At the r2SCAN level, orthorhombic Ag2SnGeS4 in Pmn2_1 shows a calculated E_g^dir (with SOC) of 1.87 eV.
According to r2SCAN+rVV10, orthorhombic AuScTe2 in Amm2 has a CIE 1976 lightness of 73, a colour parameter a* of -1, a yellowness (b*) of 0.00 and a C* of 1.
According to r2SCAN, Sr2Pd5Si3 in Ibam has a mean atomic volume of 19.0 Å³ per atom.
According to r2SCAN, PdPtAl3 in P3m1 has a real part of the dielectric function at 633 nm of 5.9 and an imaginary relative permittivity (2nk) at 633 nm of 16.